Calculated properties

the aqueous cleavage of the Al-O bond of Al(OH)F(H2O)-OAl(OH)2(H2O) (a cluster model of Al2O3) by HF2⁻ (3 further explicit waters, etchant at 1 mol/L, a path on which the metal first binds the new group) was studied in ωB97M-V/SMD//B3LYP-D4 (remark: this method missed its lab check; the metal has fewer neighbors than in many solids, so may react far more easily than its film; the metal may hold too few waters; ωB97M-V's barriers on metals are below measured ones; forms with a further bridge, which can be much lower, were left out), where its ΔG‡(25 °C, largest rise from reactants or any earlier minimum) equals 40.6 kJ mol⁻¹ and its log10 of the reaction rate per bond in 1/s from the Eyring equation at 25 °C with 1 M etchant equals 5.7.

Si_{O} in monoclinic Ga2O3 (Wyckoff position 4i, 3-fold coordinated by Ga, average bond length 1.87 Å) was studied in HSE (remark: the host's gap may be too narrow), where its trap level Et − Ev (4+/2+) equals 3.23 eV, its trap depth Ec − Et (4+/2+) equals 1.00 eV, its trap level Et − Ev (2+/0) equals 3.36 eV and its trap depth Ec − Et (2+/0) equals 0.87 eV.

A Hf atom (in C13H17HfO; bonded to O and 10 C, and to O of the surface) of the adsorbed product of the step O-H* + Hf(MeCp)2Me(OMe) → O-Hf(MeCp)2(OMe)* + CH4 on hydroxylated monoclinic HfO2(-111), with 2.3 terminal OH and 2.3 bridging OH per nm² (coverage 0.76 per nm²) was studied in r²SCAN ΔSCF on r²SCAN+rVV10 geometries (remark: its lab check passed, but had no case like this; its calibration, in a metal, may not carry over; the product may have lower forms; less sure for a transition metal in a compound), where its hafnium 4f7/2 ionisation energy referred to the adsorbate-free surface's vacuum level after calibration against a single measured line equals 21.42 eV.

Within r²SCAN, a Ga atom (with a share of the trapped electrons; neighbours O at 1.90, 1.93 and 1.98 Å; nearest metal Ga at 2.40 Å; 2.52 Å from the defect) at interstitial H (charge -1; as a hydroxyl; nearest metals Zn at 2.5 Å, Ga at 2.5 Å, Ga at 2.6 Å, Ga at 2.8 Å and Ga at 3.2 Å) in amorphous In-Ga-Zn-O (In:Ga:Zn = 2:3:1) (remark: a learned potential made the glass; metals trap two of the electrons, and in HSE06 such forms are almost never as stable as charge +1) is found to have an additional s electron count in the atom's sphere compared with its defect-free value of 0.09.

An O atom (bonded to 2 In and 2 Ga; 2.88 Å from the defect) at interstitial H (charge -1; as H on metal; nearest metals Ga at 1.6 Å, Ga at 2.0 Å, Ga at 2.8 Å, In at 3.2 Å and In at 3.2 Å) in amorphous In-Ga oxide (In:Ga = 1:1) was studied in HSE06 on r²SCAN geometries (remark: such values missed their lab check; a learned potential made the glass; usually not the lowest form at this charge), where its electric quadrupole coupling constant C_Q of the O-17 nucleus equals 0.55 MHz.

A Ga atom (with a share of the trapped electrons; neighbours O at 1.90, 1.98, 2.01 and 2.11 Å; nearest metal Ga at 2.61 Å; 1.56 Å from the defect) at an O vacancy (charge 0; the missing O was bonded to 3 Ga; nearest metals Ga at 1.4 Å, Ga at 1.6 Å, Ga at 2.3 Å, Ga at 3.4 Å and Zn at 3.4 Å) in amorphous Ga-Zn oxide (Ga:Zn = 2:1) was studied in LAK ΔSCF on r²SCAN geometries (remark: not checked against measurements; a learned potential made the glass), where its Ga 2p core-level binding energy shift relative to the Ga average in the defect-free film equals -0.29 eV.

AP-stacked bilayer PtSe2 along the sliding path from AbC AcB to AbC BaC (out-of-plane pressure of 8 GPa, stacking labeled bottom to top, anions in uppercase) was studied in r²SCAN+rVV10 (remark: not checked against measurements), where its lattice parameter fixed to that of the isolated monolayer equals 3.687 angstrom, its change in the potential step ΔV = V(vacuum above) − V(vacuum below) equals -311.4 mV, its 2D switchable OOP polarization (half the absolute change in dipole moment per area) equals 1.379 pC/m, its sliding activation barrier Ea equals 89.49 meV per unit cell, its interlayer sliding barrier per unit area equals 7.601 meV Å⁻² and its peak shear stress between the layers equals 1766 MPa.

Tetrakis(dimethylamido)hafnium adsorbed on a full inhibitor layer of acetic acid (bound by AcOH → C2H3O2* + ½ H2; 7.4 per nm²) on W (110), bare (lateral cell area 1.48 nm², under 10 Pa of gas) was studied in transition-state theory on r²SCAN+rVV10 (remark: not checked against measurements; with estimated vibrations), where its log₁₀ of the equilibrium fractional surface coverage of the undissociated molecule at 250 °C, reactions excluded equals -10.3.

Within PBE0-D3(BJ), the gas-phase reaction TiCp(OMe)3 + SiH4 → TiCpH(OMe)2 + SiH3(OMe) (remark: not checked against measurements) is found to have a ΔH(298 K) of reaction of 43.2 kJ mol⁻¹ and a ΔS_rxn at 298 K and 1 bar of 20 J/(mol K).

Within PBE0-D3(BJ), gaseous Pt(CO)3(SMe2) is found to have a permanent dipole moment of 4.67 D, an orbital energy of the HOMO of -6.49 eV, a computed HOMO-LUMO energy gap of 5.17 eV, a ZPE of 265.0 kJ mol⁻¹, a standard-state entropy at 298 K of 506 J/(mol K) and a harmonic frequency of the strongest IR band of 2100 cm^-1.

the Si2H6 adsorbate on a Si/Ti-terminated (131) slab of C54-type TiSi2 (bulk axes a < b < c) was studied in optB88-vdW//rev-vdW-DF2 (remark: the same calculation in rev-vdW-DF2 missed its lab check), where its adsorption energy E_ads (negative = bound) equals -1.59 eV and its energy of formation from SiH4(g) and H2(g) equals -1.46 eV.

The reaction O-H* + Ru(chd)(CO)3 → O-Ru(CO)3(chd·H)* (Ru(chd)(CO)3 = tricarbonyl(1,3-cyclohexadiene)ruthenium) at a full inhibitor layer of butylphosphonic acid (bound by BuPO3H2 + OH* → PC4H10O3* + H2O; 0.7 per nm²) on methylated amorphous SiO2 (a model of SiOCH), with 2.8 Si-CH3 and 1.4 OH per nm² (1.45 nm² cell) was studied in r²SCAN+rVV10 (remark: not checked against measurements; a higher saddle may lie on the way; an unconfirmed saddle; one patch of a glass that a learned potential made; the slab may have a lower form), where its transition-state energy relative to the separated reactants equals 2.50 eV, its activation energy Ea referenced to the adsorbed state equals 3.18 eV and its TS energy on the inhibited surface relative to that on the uninhibited surface, each at its best site equals 1.89 eV.

the reaction 8/3 MoSi2(s) + Mo(C6H6)2(g) → 11/3 MoC(s) + 16/3 SiC(s) + 3 CH4(g) was studied in r²SCAN+rVV10//rev-vdW-DF2 (remark: this method missed its lab check, putting depositions too far uphill), where its reaction energy without zero-point or thermal corrections equals -6.41 eV, its ΔrG at 200 °C, pi = 1 bar for every gas equals -7.71 eV, its ΔrG at 300 °C, pi = 1 bar for every gas equals -7.90 eV and its ΔrG at 400 °C, pi = 1 bar for every gas equals -8.10 eV.

As_{W} in WO3 in No. 14 was studied in HSE (remark: this charge state isn't settled), where its d_min(As–O), q = +3 equals 1.64 angstrom, its off-center displacement of As (charge state +3) equals 0.71 angstrom, its d_min(As–O), q = +2 equals 1.67 angstrom, its off-center displacement of As (charge state +2) equals 0.76 angstrom, its d_min(As–O), q = -1 equals 1.71 angstrom and its off-center displacement of As (charge state -1) equals 0.03 angstrom.

An O atom (bonded to 2 Ga and 1 Zn at 1.83 to 2.06 Å) in amorphous In-Ga-Zn-O (In:Ga:Zn = 1:4:1) (defect-free, melt-quenched sample 1) was studied in r²SCAN with semicore states (remark: such values missed their lab check; a learned potential made the glass), where its electric quadrupole coupling constant C_Q of the O-17 nucleus equals 4.21 MHz.

Within ωB97X-D3(BJ), the gas-phase reaction Ru(chd)(CO)2 + Si(OOH)(OSiH3)3 → RuH(OOSi(OSiH3)3)(chd)(CO)2 (second reactant: a molecular model of a hydroperoxide; surface modeled: silica; chd: 1,3-cyclohexadiene) is found to have an activation entropy at 298 K and 1 bar relative to the separated reactants on the singlet surface of -220.2 J/(mol K) and a ZPE correction to the singlet barrier height measured from the isolated reactants of -8.5 kJ mol⁻¹.

Within GGA-PBEsol, the band of the N-H stretch of NH bonded to three Ga (one mode per cell) at the reacting site after the step H2O(g) → OH* + H* (at two bonded surface atoms (bare Ga and bare N)) on clean GaN(10-10) (lateral cell size 1.3 nm²) (remark: not checked against measurements; the product may have lower forms; rough, from few k-points) is found to have an in-plane infrared intensity Ix + Iy per cell of 0.4 km/mol.

Within r²SCAN+rVV10, Cu_4 on Cl-terminated Si(100)-(2×1), one Cl per dimer atom (most stable of the structures adsorbed flat) (remark: an atom lies within the surface; the flat form isn't level) is found to have a shortest intracluster Cu–Cu distance of 2.30 angstrom, a closest contact with a surface Cl atom of 2.22 angstrom, a net Bader charge of the cluster of 0.13 e, a Hirshfeld-partitioned net spin moment on the supported cluster of 0.0 μB and an adhesion energy relative to the free cluster frozen in its supported geometry (positive = bound) of 5.12 eV.

Within CCSD(T)//PBE0-D3(BJ), the gas-phase reaction RhI3 + H2 → RhHI2 + HI (remark: not checked against measurements; a ground state's spin is unsure) is found to have a ΔH(298 K) of reaction of 49.0 kJ mol⁻¹.

Within r²SCAN + a Boltzmann size-effect model, ScGe2 in Cmcm ((011) top surface, current in that plane and perpendicular to [100], single crystal with fully diffuse surfaces) (remark: not checked against measurements; its bulk resistivity comes from a calculation that missed its lab check) is found to have a ρ_film (5 nm, 295 K) of 52.5 μΩ·cm, a ρ_film (10 nm, 295 K) of 41.3 μΩ·cm and a ρ_film (20 nm, 295 K) of 35.5 μΩ·cm.

Within r²SCAN+rVV10, the reaction Si-O + H2O → Si-OH + H-O of one molecule with one Si-O bond in vitreous CaMgSi2O6 (attack on the Si of one SiO5 unit, at a 1.91 Å bond selected for a low-lying product, leaving O shared by 2 Si and 1 Mg at 93° and 138° to that bond) (remark: this method missed its lab check on reaction energies; a learned potential made the glass; other bonds change too; the search is unsure in glasses with a metal) is found to have a reaction free energy ΔG (T = 25 °C, p = 1 bar for each gas) of -0.52 eV, a reaction free energy ΔG (T = 400 °C, p = 1 bar for each gas) of 0.15 eV and a reaction free energy ΔG (T = 900 °C, p = 1 bar for each gas) of 1.01 eV.

Within scalar-relativistic PBE0, a neutral Ca atom interacting with a neutral Ga atom in vacuum (most stable electronic state found, E = 0 for the dissociated atoms) (remark: not checked against measurements) is found to have a two-body interaction energy at 0.2 Å separation of 11408.3 eV, a two-body interaction energy at 0.25 Å separation of 6955.2 eV, a two-body interaction energy at 0.3 Å separation of 4487.8 eV, a two-body interaction energy at 0.35 Å separation of 3057.4 eV, a two-body interaction energy at 0.4 Å separation of 2183.1 eV and a two-body interaction energy at 0.45 Å separation of 1597.9 eV.

Within CCSD(T)//ωB97X-D3(BJ), the polar dissociation of an isolated SnH2(NH2)2 molecule to SnH(NH2)2⁺ and H⁻ by electron impact (remark: not checked against measurements) is found to have an Eth (thermochemical, 0 K) of 8.99 eV.

Within transition-state theory on ωB97M-V//r²SCAN+rVV10, bis(ethylcyclopentadienyl)ruthenium adsorbed on clean amorphous Al2O3 (lateral cell area: 1.11 nm²) (remark: not checked against measurements; includes a rearrangement of the surface; one patch of a glass that a learned potential made) is found to have an Arrhenius Ea for molecular desorption at 250 °C of 1.63 eV, a log10 k_des (k_des in s⁻¹) for desorption of the intact molecule at 150 °C of -1.0, a log10 k_des (k_des in s⁻¹) for desorption of the intact molecule at 250 °C of 2.8, a log10 k_des (k_des in s⁻¹) for desorption of the intact molecule at 350 °C of 5.3 and a log10 k_des (k_des in s⁻¹) for desorption of the intact molecule at 450 °C of 7.0.